Computed values

When a tungsten vacancy close to the a-HfO2/ML-WSe2 interface (3.2 Å deep in single-layer WSe2 (interface 2), Se-coordinated site, CN = 6) is calculated with HISS (remark: one site in one model; shallow levels aren't counted; the carrier is trapped on other atoms nearby; a broken-symmetry spin state), the stable charge state with the Fermi level at the VBM of monolayer WSe2 is 0.00 e and the thermodynamically stable charge state q at EF = Ec of monolayer WSe2 is -4 e.